formula; symmetry; system; method; remark; result
uncovered (111) face of silver; -; "surface Ag atom (bonded to 9 Ag, and to O of the adsorbate; level with the adsorbate-free surface's top heavy atom; one of 3 alike) beside the adsorbed product of the step H2O → OH* + H* (H2O dissociates at a bond to H), coverage 0.87 × 10¹⁴ cm⁻²"; r²SCAN on r²SCAN+rVV10 geometries; the product may have lower forms; "Ag Bader charge (ground state) 0.16 e; Q_Bader of Ag (final state, incl. core-hole charge) 0.59 e"
AlRh; Pm-3m, no. 221; substitutional Ag on the Rh site (AgRh); r2SCAN meta-GGA; -; "Bader charge on Ag -1.13 e; local magnetic moment on Ag 0 Bohr magnetons; relaxation volume ΔV_rel 5.3 Å^3; closest Ag-Al contact 2.64 Å; closest Ag-Rh contact 2.98 Å"
additional silver atom in the amorphous Al3O3N matrix; -; q = 0, mean over supercells; r2SCAN meta-GGA; a learned potential made the glass; "Bader atomic charge of Ag at the TS of the hop -0.01 e; total magnetization at the diffusion saddle point 1 Bohr magnetons; d_NN(Ag) at the migration transition state 2.21 Å; glass strain energy at the top of the migration barrier 2.72 eV"
Mo; Im-3m; cleavage through a sheet of Ag on Mo sites in the (100) plane, 2.52 Ag per nm² or 1 per 4 primitive cells of the plane, neutral cell, cut between atomic planes 1.58 Å apart, with Ag in the crystal before cleaving; r2SCAN meta-GGA; r2SCAN probably overstates the clean faces' magnetism; "Bader charge on Ag -0.62 e; closest Ag-Mo contact 2.787 Å; out-of-plane expansion at the sheet 0.01 Å"